First-principles data

| crystal | space group | system | theory | remark | surface energy per unit area [J/m2] |
|---|---|---|---|---|---|
| ThPtGe3 | I4mm | (100) surface | r²SCAN+rVV10 | - | 0.89 |
| Ba₃BiO | Pm3̄m | (211) surface plane | r²SCAN+rVV10 | - | 0.49 |
| Sc₃ZnO | Pm3̄m | (100) surface plane | DFT (r2SCAN) | - | 1.38 |
| BaPtGa | P2₁3 | (210) surface plane | r²SCAN+rVV10 | - | 0.90 |
| orthorhombic W₂C | - | (121) surface plane | DFT (r2SCAN) | - | 2.87 |
| LuGe₂ | Cmcm | (111) surface plane | DFT (r2SCAN) | - | 0.88 |
| Pd₄P | P4̄2₁c | (103) surface plane | DFT (r2SCAN) | - | 1.51 |
| ZrCu₂Zn | Fm3̄m | (111) surface plane | DFT (r2SCAN) | - | 1.94 |
| Pt₃P₂ | R3̄m | (101̄1) surface plane, alternative slab cut | DFT (r2SCAN) | - | 1.15 |
| SrLu₁₁Ir₁₂ | Cmmm | (120) surface plane | DFT (r2SCAN) | - | 1.73 |
| Na₃Mg₂SbO₆ | C2/m | (101̄) surface plane | r²SCAN+rVV10 | - | 1.11 |
| Nb3Ru2CuSn3 | Imm2 | (011) surface | DFT (r2SCAN) | may be polar | 2.05 |
| RbIr₂P₂ | I4/mmm | (001) surface plane | r²SCAN+rVV10 | - | 0.52 |
| InCl | Cmcm | (151) surface plane | r²SCAN+rVV10 | perhaps lowered by a distortion | 0.19 |
| Cd₃Zn₂Cl₁₀ | R3̄m | (101̄1) surface plane | r²SCAN+rVV10 | - | 0.16 |
| příbramite (CuSbSe2) | Pnma | (001) surface | DFT-PBE | - | 0.08 |
| Sr₂IrAu | Fm3̄m | (100) surface plane, alternative slab cut | DFT-PBE | - | 1.31 |
| BaCaPt | P4/nmm | (001) surface plane | r²SCAN+rVV10 | - | 0.44 |
| LaTiNb₃ | P4/nmm | (001) surface plane | DFT-PBE | - | 0.67 |
| AcPaO₄ | R3̄m | (101̄7) surface plane | r²SCAN+rVV10 | - | 1.09 |
| ZrBeSi | P6₃/mmc | (101̄1) surface plane | r²SCAN+rVV10 | - | 2.57 |
| Sc₂Pt₂Hg | P4mm | (001) surface plane | r²SCAN+rVV10 | - | 0.61 |
| BaNiGe | Pnma | (103) surface plane, spin-restricted | DFT (r2SCAN) | - | 0.74 |
| Ag₁₁Sb | P3̄m1 | (202̄1) surface plane | DFT (r2SCAN) | - | 0.79 |